Calculated properties

14H-SiC, (10$\bar{1}$0) slab, top layer SiC (out of Si$_{5}$C$_{5}$), then Si$_{3}$C$_{3}$ (out of Si$_{5}$C$_{5}$) and Si$_{4}$C$_{4}$, from the bulk band edges
functional: r2SCAN
electron affinity (EA): 3.7 eV
experiment: SiC (4H, P63mc): electron affinity = 3.2 eV

CoC2O4·2H2O [C2/c], (20-1) surface, ending in CoC2O4 over 2 H, from the bulk band edges
functional: HSE06
electron affinity (EA): 2.5 eV

ordered Sr$_{0.8}$Ca$_{0.2}$O [No. 87], (001) slab, top layer Sr$_{4}$CaO$_{5}$, then Sr$_{4}$CaO$_{5}$, from the bulk band edges
functional: r2SCAN
electron affinity (EA): 0.1 eV

AgTaF$_{6}$ [No. 132], (001) slab, top layer a half-occupied layer of Ag, then 2 F, from the bulk band edges
functional: HSE06
electron affinity (EA): 3.0 eV

La$_{3}$MoO$_{7}$ [No. 63], (110) slab, top layer a half-occupied layer of O, then 3 O, from the bulk band edges
functional: r2SCAN+U
electron affinity (EA): 3.5 eV

Tl2TiO3 [Pnma], (100) surface, ending in O over TlO, from the bulk band edges
functional: r2SCAN
electron affinity (EA): 2.7 eV

KIn3Cr2O8(OH)6 [R-3m], (01-12) surface, ending in O over 2 O, O and Cr, from the bulk band edges
functional: HSE06
electron affinity (EA): 4.6 eV

hexagonal Be$_{3}$N$_{2}$, (11$\bar{2}$0) slab, top layer Be$_{3}$N$_{2}$, then Be$_{3}$N$_{2}$, from the bulk band edges
functional: r2SCAN
electron affinity (EA): 1.7 eV

K$_{2}$NaGaP$_{2}$ [No. 72], (101) slab, top layer P, then K$_{2}$NaGa, from the bulk band edges
functional: r2SCAN+rVV10
electron affinity (EA): 1.8 eV

BaUO$_{4}$ [No. 57], (001) slab, top layer O, then UO, from the bulk band edges
functional: r2SCAN
electron affinity (EA): 3.3 eV

ordered Mg$_{0.25}$Hg$_{0.25}$Zn$_{0.5}$Se [No. 121], (001) slab, top layer a half-occupied layer of Zn, then 2 Se, from the bulk band edges
functional: r2SCAN+rVV10
electron affinity (EA): 4.3 eV

LaCuOTe [No. 129], (101) slab, top layer Te, then CuO, from the bulk band edges
functional: r2SCAN
electron affinity (EA): 2.9 eV

rocksalt SrS [No. 225], (210) slab, top layer a half-occupied layer of SrS, then SrS, from the bulk band edges
functional: r2SCAN+rVV10
electron affinity (EA): 2.0 eV

MgSe [R3m], (10-14) surface, ending in Mg over Se, from the bulk band edges
functional: HSE06
electron affinity (EA): 3.4 eV

Ba$_{3}$Sc$_{4}$O$_{9}$ [No. 166], (01$\bar{1}$2) slab, top layer a half-occupied layer of BaO, then O, from the bulk band edges
functional: r2SCAN
electron affinity (EA): 0.4 eV

Ba2P7Cl [P21/m], (001) surface, ending in P over P and Ba, from the bulk band edges
functional: r2SCAN+rVV10
electron affinity (EA): 3.0 eV

Cu$_{3}$Sn(PO$_{4}$)$_{4}$ [No. 6], (010) slab, top layer 2 O, then CuSnP$_{2}$O$_{4}$, from the bulk band edges
functional: r2SCAN
electron affinity (EA): 7.6 eV

Ba$_{2}$Re$_{6}$S$_{11}$ [No. 167], (10$\bar{1}$4) slab, top layer S, then S, Re and S, from the bulk band edges
functional: HSE06
electron affinity (EA): 2.8 eV

ordered PbZr$_{0.2}$Ti$_{0.8}$O$_{3}$ [No. 35], (150) slab, top layer Pb$_{5}$O$_{5}$, then ZrTi$_{4}$O$_{10}$, from the bulk band edges
functional: r2SCAN
electron affinity (EA): 2.5 eV

Ba$_{3}$Ti$_{4}$O$_{9}$ [No. 5], (100) slab, top layer O, then Ba, from the bulk band edges
functional: r2SCAN+U
remark: The ionisation energy lies outside the usual range, so it may be wrong
electron affinity (EA): 0.9 eV

Mg$_{2}$NiO$_{3}$ [No. 71], (101) slab, top layer MgO, then NiO, from the bulk band edges
functional: r2SCAN+U
electron affinity (EA): 1.0 eV

LaFe3(BO3)4 [R32], (10-11) surface, ending in O over O and B, from the bulk band edges
functional: r2SCAN+U
electron affinity (EA): 4.1 eV

BaAg$_{2}$MgV$_{2}$O$_{8}$ [No. 147], (11$\bar{2}$0) slab, top layer a half-occupied layer of O, then a half-occupied layer of O and O, from the bulk band edges
functional: HSE06
electron affinity (EA): 2.8 eV

ordered Hg$_{0.5}$Zn$_{0.5}$S [No. 8], (30$\bar{1}$) slab, top layer Hg$_{2}$Zn$_{2}$S$_{3}$, then S, from the bulk band edges
functional: HSE06
electron affinity (EA): 4.9 eV

Ba$_{8}$AgBi$_{5}$ [No. 82], (001) slab, top layer a half-occupied layer of Ag, then 2 Ba, from the bulk band edges
functional: HSE06
electron affinity (EA): 2.1 eV

GaAlN2 [I-42d], (110) surface, ending in GaAlN2 over GaAlN2, from the bulk band edges
functional: HSE06
electron affinity (EA): 2.5 eV

SrSmCuS$_{3}$ [No. 62], (101) slab, top layer Cu, then a half-occupied layer of S and S, from the bulk band edges
functional: r2SCAN
remark: 4f levels left out
electron affinity (EA): 4.2 eV

CoP$_{2}$ [No. 14], (100) slab, top layer P, then Co, from the bulk band edges
functional: r2SCAN
electron affinity (EA): 4.6 eV

Sc$_{3}$WO$_{7}$ [No. 20], (001) slab, top layer Sc$_{2}$O$_{3}$, then 2 O, from the bulk band edges
functional: r2SCAN+U
electron affinity (EA): 2.2 eV

Li$_{6}$Nb$_{2}$O$_{7}$ [No. 2], (212) slab, top layer Li, then LiNbO, from the bulk band edges
functional: HSE06
electron affinity (EA): 1.8 eV

tetragonal LaOF [P4/nmm], (100) surface, ending in half a plane of LaOF over LaOF, from the bulk band edges
functional: r2SCAN
electron affinity (EA): 0.3 eV

K4SrU3O12 [Im-3m], (100) surface, ending in O over SrU3O8, from the bulk band edges
functional: r2SCAN
electron affinity (EA): 3.3 eV